DFT results

DFT (PBEsol) gives the Sᵢ (q = 0) defect in Pb₆SSeTe₄ [P1, no. 1] (36-atom supercell, referenced to the pure elements) a formation energy of 0.7 eV.

SevenNet-0 (machine-learned potential) predicts that the V_F (q = 0) defect in CeSF (cerium fluorosulfide) [P4/nmm, no. 129] (24-atom supercell, referenced to the pure elements) has a formation energy of 5.2 eV.

DFT (PBEsol) predicts that the Rh_Y (q = 0) defect in YRh₂Sn intermetallic [P4/mmm, no. 123] (32-atom supercell, referenced to the pure elements) has a formation energy of 2.7 eV.

DFT (PBEsol) predicts that the Sc_Zn (q = 0) defect in ScCuZnAl intermetallic [F4̄3m, no. 216] (32-atom supercell, referenced to the pure elements) has a formation energy of 1.4 eV.

MS0 gives the V_C (q = 0) defect (next to 3 Si and 1 Sn) in Sn₂Si₄C₃Ge₃ [P1, no. 1] (24-atom supercell, referenced to the pure elements) (remark: doubtful: it includes the strain energy of another functional's geometry) a formation energy of 0.3 eV.

r2SCAN+D4 predicts that the V_In (q = 0) defect (site 3 of 8) in In₈PAs₆Sb [Cm, no. 8] (32-atom supercell, referenced to the pure elements) (remark: doubtful: it includes the strain energy of another functional's geometry) has a formation energy of 3.9 eV.

r2SCAN meta-GGA gives the Ga_Zn (q = 0) defect (4-fold site) in calcium zinc gallium silicide Ca₂Zn₃Ga₄Si [P4̄m2, no. 115] (30-atom supercell, referenced to the pure elements) a formation energy of 0.1 eV.

HSE06 hybrid DFT predicts that the Oᵢ (q = 0) defect in ZnMnAsO [P4/nmm, no. 129] (32-atom supercell, referenced to the pure elements) (remark: doubtful: it includes the strain energy of another functional's geometry) has a formation energy of 0.4 eV.

optB88-vdW gives a neutral Se vacancy (site 1 of 4) in TiSn2TaSe8 [C2/m] (24-atom cell, from the pure elements) (remark: doubtful: it includes the strain energy of another functional's geometry) a formation energy of 0.9 eV.

DFT (PBEsol) predicts that the V_W (q = 0) defect in WMoIrRh intermetallic [Pmmm, no. 47] (32-atom supercell, referenced to the pure elements) has a formation energy of 3.3 eV.

HSE06 hybrid DFT gives a neutral Cd vacancy (next to 6 O) in Cd5B3O9F [Cm] (36-atom cell, from the pure elements) (remark: doubtful: it includes the strain energy of another functional's geometry) a formation energy of 6.0 eV.

DFT (PBEsol) gives the As_Rh (q = 0) defect (12-fold site) in SrRh₆GeAs₃ [P6̄m2, no. 187] (33-atom supercell, referenced to the pure elements) a formation energy of 2.1 eV.

SCAN+rVV10 gives the Pdᵢ (q = 0) defect in Ba₈Pd₃Cu intermetallic [R3̄m, no. 166] (24-atom supercell, referenced to the pure elements) (remark: doubtful: it includes the strain energy of another functional's geometry) a formation energy of -1.0 eV.

DFT (PBEsol) predicts that the V_Te (q = 0) defect (site 6 of 6) in magnesium cadmium mercury telluride MgCd₄HgTe₆ [Cm, no. 8] (36-atom supercell, referenced to the pure elements) has a formation energy of 2.0 eV.

DFT (PBEsol) predicts that the W_Te (q = 0) defect in WMo₂S₅Te [P3m1, no. 156] (36-atom supercell, referenced to the pure elements) (remark: doubtful: it includes the strain energy of another functional's geometry) has a formation energy of 4.2 eV.

r2SCAN meta-GGA gives the Ti_Cu (q = 0) defect in Ti₆CuZn intermetallic [P4/mmm, no. 123] (32-atom supercell, referenced to the pure elements) a formation energy of 0.4 eV.

optPBE-vdW predicts that the V_Sn (q = 0) defect (site 4 of 4) in Sn₄GeSi₉ [Cm, no. 8] (42-atom supercell, referenced to the pure elements) (remark: doubtful: it includes the strain energy of another functional's geometry) has a formation energy of 0.9 eV.

DFT (PBEsol) predicts that a neutral Cu vacancy (site 1 of 2) in Cu4ZnAl3 [Pmma] (32-atom cell, from the pure elements) has a formation energy of 0.6 eV.

optB88-vdW predicts that a neutral Te vacancy (site 1 of 6) in Cd3Hg2ZnTe6 [P1] (36-atom cell, from the pure elements) (remark: doubtful: it includes the strain energy of another functional's geometry) has a formation energy of 1.1 eV.

MACE-MPA-0 (machine-learned potential) predicts that a neutral Pb-on-Zn antisite in Rb4Zn2PbSn [Amm2] (32-atom cell, from the pure elements) has a formation energy of 0.1 eV.

DFT (PBEsol) gives the V_Hf (q = 0) defect in hafnium tantalum germanide Hf₂TaGe₆ [C222, no. 21] (36-atom supercell, referenced to the pure elements) a formation energy of 3.6 eV.

PET-OMat-S (machine-learned potential) predicts that the V_P (q = 0) defect in cerium nickel phosphide CeNi₂P₂ [I4/mmm, no. 139] (25-atom supercell, referenced to the pure elements) has a formation energy of 2.3 eV.

r2SCAN+D3(BJ) predicts that the Seᵢ (q = 0) defect in SnSSe [P6₃mc, no. 186] (24-atom supercell, referenced to the pure elements) (remark: doubtful) has a formation energy of 2.0 eV.

MACE-MPA-0 (machine-learned potential) gives the V_Ta (q = 0) defect in lanthanum tantalum nitride LaTa₂N₄ [Cmcm, no. 63] (42-atom supercell, referenced to the pure elements) a formation energy of 4.2 eV.

HSE06 hybrid DFT predicts that a neutral Si vacancy (next to 1 Ge, 3 Hf, 4 Si and 2 Ti) in Hf2Ti2GeSi7 [C2] (24-atom cell, from the pure elements) (remark: doubtful: it includes the strain energy of another functional's geometry) has a formation energy of 2.5 eV.

r2SCAN meta-GGA gives a neutral P vacancy (next to 1 Hf and 8 Ti) in HfTi3P2 [I4mm] (30-atom cell, from the pure elements) a formation energy of 5.1 eV.

r2SCAN+SOC gives a neutral Li vacancy in CsLiTlBi [R3m] (32-atom cell, from the pure elements) (remark: doubtful: it includes the strain energy of another functional's geometry) a formation energy of 0.9 eV.

SCAN+rVV10 gives the V_Ru (q = 0) defect (site 2 of 5) in CrRu₅ intermetallic [Cm, no. 8] (chromium-rich, 36 atoms/cell) (remark: doubtful: it includes the strain energy of another functional's geometry) a formation energy of 3.0 eV.

optPBE-vdW gives the Br_Cl (q = 0) defect in Sr₃AsClBr₂ [P4/mmm, no. 123] (28-atom supercell, referenced to the pure elements) (remark: doubtful: it includes the strain energy of another functional's geometry) a formation energy of 0.4 eV.

r2SCAN meta-GGA predicts that the V_Lu (q = 0) defect in lutetium aluminum carbide LuAl₃C₃ [P6₃/mmc, no. 194] (56-atom supercell, referenced to the pure elements) (remark: doubtful) has a formation energy of 6.6 eV.

SCAN+rVV10 predicts that the V_Au (q = 0) defect in nickel gold arsenide NiAu₃As₈ [R3̄, no. 148] (24-atom supercell, referenced to the pure elements) (remark: doubtful: it includes the strain energy of another functional's geometry) has a formation energy of 2.1 eV.

r2SCAN meta-GGA predicts that a neutral Ge vacancy in Sc3Ag4Ge2 [P31m] (27-atom cell, from the pure elements) has a formation energy of 2.4 eV.